Compound & Space group & Method & Remark & Energy of mixing from Al4AsSb3 and In4AsSb3 in the P-43m structure [meV/atom] \\
\hline
Al$_2$In$_2$AsSb$_3$ & Cmm2 & DFT (PBEsol) & - & 7.907 \\
AlIn$_3$AsSb$_3$ & R3m & HSE06 hybrid DFT & doubtful: it includes the strain energy of another functional's geometry & 6.333 \\